Crystal & Case & Functional & Remark & ¹⁷O quadrupolar coupling constant C_Q [MHz] & Quadrupolar asymmetry parameter η$_{Q}$ \\
\hline
low-density a-InGaZnO$_{4}$ (ρ = 4.75 g/cm³) & O atom (bonded to 3 In at 2.01 to 2.13 Å), no defects, quench #6 & DFT-r2SCAN & such values missed their lab check; a learned potential made the glass & 4.47 & 0.64 \\